{"formula": "In3AlSb4", "sg": "Cm", "xc": "SevenNet-l3i5+D3(BJ) (machine-learned potential)", "elastic Debye temperature [K]": 161.4}
{"formula": "TaW3", "sg": "Fm-3m", "xc": "EAM (force field)", "elastic Debye temperature [K]": 346.3}